Calculated properties

* clean Ru(0001) surface, bis(cyclopentadienyl)dimethylhafnium adsorbed on a full inhibitor layer of (dimethylamino)trimethylsilane (bound by SiMe3(NMe2) → SiC5H14N* + ½ H2; 1.9 per nm²), 1.57 nm² cell: transition-state theory on r2SCAN+rVV10 (remark: not checked against measurements; with estimated vibrations) Arrhenius activation energy of molecular desorption (250 °C) 0.51 eV, log10 of the prefactor of molecular desorption in s⁻¹ (250 °C) 17.8, log10 of the rate constant of molecular desorption in s⁻¹ (150 °C) 11.7, log10 of the rate constant of molecular desorption in s⁻¹ (250 °C) 12.9
* HfO$_{2}$ (amorphous, 6.7 surface F per nm²), MoO2Cl2 adsorbed on a full inhibitor layer of (dimethylamino)trimethylsilane (bound by SiMe3(NMe2) + F* → C2H6N* + SiC3H9F; 2.5 per nm²), 1.19 nm² cell: transition-state theory on r2SCAN+rVV10 (remark: not checked against measurements; one patch of a glass that a learned potential made; the slab has a lower form; with estimated vibrations) Arrhenius activation energy of molecular desorption (400 °C) 1.29 eV, log10 of the prefactor of molecular desorption in s⁻¹ (400 °C) 18.0, log10 of the rate constant of molecular desorption in s⁻¹ (250 °C) 5.6, log10 of the rate constant of molecular desorption in s⁻¹ (400 °C) 8.4, log10 of the rate constant of molecular desorption in s⁻¹ (550 °C) 10.1
* clean W(110) surface, tricarbonyl(cycloheptatriene)molybdenum adsorbed on a full inhibitor layer of aniline (bound by aniline → C6H6N* + ½ H2; 2.7 per nm²), 1.48 nm² cell: transition-state theory on r2SCAN+rVV10 (remark: not checked against measurements; with estimated vibrations) Arrhenius activation energy of molecular desorption (250 °C) 0.65 eV, log10 of the prefactor of molecular desorption in s⁻¹ (250 °C) 17.9, log10 of the rate constant of molecular desorption in s⁻¹ (150 °C) 10.1, log10 of the rate constant of molecular desorption in s⁻¹ (250 °C) 11.6, log10 of the rate constant of molecular desorption in s⁻¹ (350 °C) 12.6
* a-SiO$_{2}$ slab with 4.1 surface OH per nm², MoO2Cl2 adsorbed on a full inhibitor layer of (dimethylamino)dimethyl(octyl)silane (bound by SiMe2(nOct)(NMe2) + H* → SiC10H23* + C2H7N; 2.8 per nm²), 1.45 nm² cell: transition-state theory on HSE06-D3(BJ)//r2SCAN+rVV10 (remark: not checked against measurements; one patch of a glass that a learned potential made; the slab has a lower form; with estimated vibrations) Arrhenius activation energy of molecular desorption (400 °C) 0.66 eV, log10 of the rate constant of molecular desorption in s⁻¹ (250 °C) 10.1, log10 of the rate constant of molecular desorption in s⁻¹ (400 °C) 11.5, log10 of the rate constant of molecular desorption in s⁻¹ (550 °C) 12.4